Calculations on an orthorhombic BaTiO3 (010)/rhombohedral RbHoS2 (10-14) heterostructure with r²SCAN+rVV10 with HSE06 band edges (remark: 4f levels left out) yield a valence offset (film less substrate) of -2.14 eV and a conduction offset (film less substrate) of -1.78 eV.